First-principles data

Crystal, Symmetry, System, Theory, Theoretical VBM–CBM gap [eV], measured
monoclinic Pb3STeSe, "C2/m, no. 12", "ε_biax = +2.4% in the (100) plane, all other strains zero", DFT-HSE06, 0.92, -
tetragonal CHN, "I4mm, no. 107", -, optB88-vdW, 6.45, -
tetragonal Fe4MnCoPt4Ni2, "P4mm, no. 99", -, DFT-PBEsol, 0.00, -
Na2GeSSe2, Cmc21, -, DFT-r2SCAN, 2.27, -
orthorhombic Ti5Mo6Cu, "Immm, no. 71", -, DFT-HSE06, 0.00, -
Cr6GaP, Pm-3, -, PBEsol+DMFT, 0.00, -
Li3ScBi2, P-3m1, -, DFT-r2SCAN, 0.00, -
trigonal VMo2TaSe8, "P3m1, no. 156", uniaxial [11-20] strain of -1.5%, mBEEF, 0.00, -
La3RhTe2, I4/mmm, -, DFT-r2SCAN, 0.00, -
tetragonal Li2WS4, "I-42m, no. 121", -, DFT-HSE06, 2.29, -
cubic Be3HgS4, "P-43m, no. 215", -, DD-r2SCANH, 3.70, -
monoclinic GaAl3N2As2, "Cm, no. 8", "biaxial ε∥ = -1%, (010) plane", TASK, 0.87, -
tetragonal MgCd2Zn2O5, "I-4m2, no. 119", "biaxial ε∥ = -1.6%, (001) plane", SCAN+rVV10, 0.69, -
Ge3Si4, C2/m, on the lattice of Pt3Si4, DFT-HSE06, 0.00, -
tetragonal SnTe (tin monotelluride), "I41md, no. 109", -, WC, 0.00, "SnTe (NaCl type, Fm-3m): band gap = 0.18 eV (at L)"
Sr2VSe4, I4/mmm, -, MGGAC, 0.00, -